Computed values

We ran RPBE ΔSCF on r²SCAN+rVV10 geometries on a surface Ta atom (bonded to 10 Ta, and to F and 3 C of the adsorbate; 0.1 Å above the adsorbate-free surface's top heavy atom) beside reacted hexafluorobutadiene (split into 4 × F (on Ta) and C4F2 (on Ta)) on clean Ta(110) (at a coverage of 0.81/nm²) (remark: its lab check passed, but had no case like this; other products may be lower) and found that its Ta 4f7/2 BE (vs. E_F, one-point calibration to experiment) is 22.50 eV and its Ta 4f7/2 BE shift from the substrate signal is 0.94 eV.